{"compound": "parallel-stacked bilayer GaSe halfway between the AbbA BccB and AbbA CaaC stackings", "system": "bottom-up stacking notation, uppercase anions, clamped-ion calculation in an external out-of-plane field D/ε0 (up is positive)", "method": "r²SCAN+rVV10", "remark": "not checked against measurements", "energy relative to AbbA BccB stacking at -2 V/nm [meV per unit cell]": 13.96, "energy relative to AbbA BccB stacking at -1 V/nm [meV per unit cell]": 13.86, "energy relative to AbbA BccB stacking at -0.4 V/nm [meV per unit cell]": 13.80, "energy relative to AbbA BccB stacking at 0 V/nm [meV per unit cell]": 13.75, "energy relative to AbbA BccB stacking at 0.4 V/nm [meV per unit cell]": 13.71, "energy relative to AbbA BccB stacking at 1 V/nm [meV per unit cell]": 13.63}